## the gas-phase dissociative ionization e⁻ + Si(tBu)F3 → SiF3 + tBu⁺ + 2 e⁻
PBE0-D3(BJ)//ωB97X-D3(BJ) results
remark: not checked against measurements
thermochemical threshold energy at 0 K: 10.44 eV

## gas-phase dissociative ionization e⁻ + VCl3(NMe2) → VCl3 + NMe2⁺ + 2 e⁻
PBE0-D3(BJ)//ωB97X-D3(BJ) results
remark: not checked against measurements; a ground state's spin is unsure; the ion is taken intact, though it has a lower isomer
thermochemical threshold energy at 0 K: 11.35 eV